DFT results

At the DFT-r2SCAN level, ScNbSb (I4/mmm) shows an electrons per atom (filled shells, Sc 3d) of 2.0, a band centre from the Fermi level (filled shells, Sc 3d) of -1.71 eV, an electrons per atom (filled shells, Nb 4d) of 4.4, a band centre from the Fermi level (filled shells, Nb 4d) of -1.94 eV, an electrons per atom (filled shells, Sb 5s) of 1.5 and a band centre from the Fermi level (filled shells, Sb 5s) of -10.27 eV.

According to DFT-r2SCAN, Au<sub>3</sub>RhLa<sub>4</sub> (No. 25) has an electrons per atom (filled shells, La 5d) of 2.2, a band centre from the Fermi level (filled shells, La 5d) of -2.23 eV, an electrons per atom (filled shells, La 4f) of 0.2, a band centre from the Fermi level (filled shells, La 4f) of -2.18 eV, an electrons per atom (filled shells, Rh 4d) of 8.4 and a band centre from the Fermi level (filled shells, Rh 4d) of -2.37 eV.

According to DFT-r2SCAN, NiFe<sub>3</sub>Si (No. 198) has an electrons per atom (filled shells, Fe 3d) of 6.7, a band centre from the Fermi level (filled shells, Fe 3d) of -2.93 eV, an electrons per atom (filled shells, Ni 3d) of 8.9, a band centre from the Fermi level (filled shells, Ni 3d) of -2.73 eV, an electrons per atom (filled shells, Si 3p) of 3.4 and a band centre from the Fermi level (filled shells, Si 3p) of -4.70 eV.

At the DFT-r2SCAN level, InNi<sub>2</sub>Mg<sub>3</sub>La<sub>2</sub> (No. 8) shows an electrons per atom (filled shells, La 5d) of 2.7, a band centre from the Fermi level (filled shells, La 5d) of -1.92 eV, an electrons per atom (filled shells, La 4f) of 0.2, a band centre from the Fermi level (filled shells, La 4f) of -1.33 eV, an electrons per atom (filled shells, Ni 3d) of 9.0 and a band centre from the Fermi level (filled shells, Ni 3d) of -1.76 eV.